DFT results

Compound; Space group; System; Theory; Remark; Result
Y2Au2Te; P-6m2; -; DFT (PBEsol); -; "average DOS within approximately ±0.2 eV of the Fermi level 0.967 states/eV per atom; shear modulus (VRH average) 12.92 GPa; E_VRH 36.67 GPa; c11 120.3 GPa; c12 99.17 GPa; c13 47.93 GPa"
Hg2Zn; P-3m1; -; optB88-vdW; doubtful: it relaxed to a cell whose proportions differ from the given one's by over 8%; "average DOS within approximately ±0.2 eV of the Fermi level 0.305 states/eV per atom; average Fermi velocity 11.91 10⁵ m/s"
TiRuPdPt; Pmmm; -; DFT (r2SCAN); -; "average DOS within approximately ±0.2 eV of the Fermi level 0.796 states/eV per atom; average Fermi velocity 3.764 10⁵ m/s; direction-averaged ωp 4.979 eV; ρ0λ averaged over transport directions 8.896 10⁻¹⁶ Ω m²"
Si4GeSn3; Pmm2; +1.6% (010) biaxial strain; DFT (PBEsol); -; "average DOS within approximately ±0.2 eV of the Fermi level 0.069 states/eV per atom; total energy per atom referenced to zero strain 5.483 meV per atom; ⟨σ∥⟩ (tension positive) 2.085 GPa"
BaNi2P2; I4/mmm; -; hybrid DFT (HSE06); -; average DOS within approximately ±0.2 eV of the Fermi level 0.455 states/eV per atom
SrNi2Si; R-3m; -; hybrid DFT (HSE06); -; "average DOS within approximately ±0.2 eV of the Fermi level 0.518 states/eV per atom; average Fermi velocity 5.929 10⁵ m/s; shear modulus (VRH average) 36.56 GPa; E_VRH 95.80 GPa; c11 191.8 GPa; c12 78.20 GPa"
Ta3Nb5Pt2; Amm2; shear strain of +3.6% between the [010] and [100] directions; SCAN+rVV10; -; "average DOS within approximately ±0.2 eV of the Fermi level 0.971 states/eV per atom; total energy per atom referenced to zero strain 4.978 meV per atom; shear stress component 2.880 GPa"
TaW3Mo4; Pmmm; at the lattice parameters of TaNb3Mo4; DFT (r2SCAN); -; average DOS within approximately ±0.2 eV of the Fermi level 0.490 states/eV per atom
SnCd3SSe3; R3m; -; DFT (r2SCAN); -; average DOS within approximately ±0.2 eV of the Fermi level 0.101 states/eV per atom
HfPtZn2; Fm-3m; -; optB86b-vdW; -; "average DOS within approximately ±0.2 eV of the Fermi level 0.375 states/eV per atom; average Fermi velocity 4.266 10⁵ m/s"
HfTiIr2Ag2Ga2; P-4m2; -; r²SCAN+SOC; -; average DOS within approximately ±0.2 eV of the Fermi level 0.642 states/eV per atom
Ti3Nb2Au; P4/mmm; -; LDA (VWN); -; average DOS within approximately ±0.2 eV of the Fermi level 1.334 states/eV per atom
LuZr3; P4/mmm; -; AM05; -; "average DOS within approximately ±0.2 eV of the Fermi level 1.554 states/eV per atom; average Fermi velocity 2.716 10⁵ m/s"
BaPt2As; I-42d; at 1 GPa; hybrid DFT (HSE06); doubtful; average DOS within approximately ±0.2 eV of the Fermi level 0.203 states/eV per atom
AuAg; P-6m2; -; hybrid DFT (HSE06); -; "average DOS within approximately ±0.2 eV of the Fermi level 0.202 states/eV per atom; average Fermi velocity 14.36 10⁵ m/s"
TaNbCS2; C2/m; on the lattice of TaNbCSe2; BEEF-vdW; -; average DOS within approximately ±0.2 eV of the Fermi level 0.302 states/eV per atom
Ni2GeS4; I-42m; -; DFT (r2SCAN); doubtful: a missing or small moment may come from starting with too little spin, or none; average DOS within approximately ±0.2 eV of the Fermi level 0.791 states/eV per atom
Pt6CdAg3; Pm; +1.5% (010) biaxial strain; DFT (LDA); -; average DOS within approximately ±0.2 eV of the Fermi level 0.657 states/eV per atom
Zr4B2TeSe; P-6m2; at the lattice parameters of Zr4C2TeSe; HISS; -; average DOS within approximately ±0.2 eV of the Fermi level 0.362 states/eV per atom
Pd2AgSn; Fm-3m; -; hybrid DFT (HSE06); -; "average DOS within approximately ±0.2 eV of the Fermi level 0.311 states/eV per atom; average Fermi velocity 11.56 10⁵ m/s"
half-Heusler CuMgBi; F-43m; pressurized to 3 GPa; WC; -; "average DOS within approximately ±0.2 eV of the Fermi level 0.183 states/eV per atom; average Fermi velocity 7.852 10⁵ m/s"
MgRh5; P-62m; (0001) biaxial strain, ε∥ = +2%, ε⊥ = 0; hybrid DFT (HSE06); -; "average DOS within approximately ±0.2 eV of the Fermi level 0.669 states/eV per atom; total energy per atom referenced to zero strain 16.59 meV per atom; ⟨σ∥⟩ (tension positive) 8.991 GPa"
Ti2HfC3; Immm; -; hybrid DFT (HSE06); -; "average DOS within approximately ±0.2 eV of the Fermi level 0.100 states/eV per atom; shear modulus (VRH average) 197.5 GPa; E_VRH 473.1 GPa; Voigt-Reuss-Hill Poisson ratio ν_VRH 0.198; polycrystalline longitudinal elastic wave velocity vl 8.143 km/s; transverse wave speed cT in a polycrystalline solid 4.998 km/s"
WCu; P63/mmc; -; TM; -; "average DOS within approximately ±0.2 eV of the Fermi level 1.056 states/eV per atom; average Fermi velocity 2.987 10⁵ m/s"